compound, space group, theory, result
monoclinic HgPb2SnTe4, P2/m, r²SCAN, density 7.948 g/cm^3; average nearest-neighbor distance ⟨d_NN⟩ 3.152 Å; cell parameter a 7.811 Å; lattice constant b 4.506 Å; c-axis lattice parameter 7.859 Å; cell angle beta (conventional cell) 110.0 deg
trigonal Pb2SeTe, P3m1, HSE, density 6.412 g/cm^3; average nearest-neighbor distance ⟨d_NN⟩ 3.000 Å; cell parameter a 5.352 Å; c-axis lattice parameter 6.483 Å; average Pb-site bond length (4 nearest neighbors) 3.079 Å
triclinic Zn3HgCd6S2Te8, P1, HSE, density 5.753 g/cm^3; average nearest-neighbor distance ⟨d_NN⟩ 2.622 Å; cell parameter a 7.698 Å; lattice constant b 7.700 Å; c-axis lattice parameter 11.77 Å; avg. 1NN shell distance (Hg site) 2.616 Å
MgHg8, I4/mmm, r²SCAN, density 12.32 g/cm^3; average nearest-neighbor distance ⟨d_NN⟩ 3.168 Å; cell parameter a 10.18 Å; c-axis lattice parameter 4.236 Å; average Hg-site bond length (12 nearest neighbors) 3.271 Å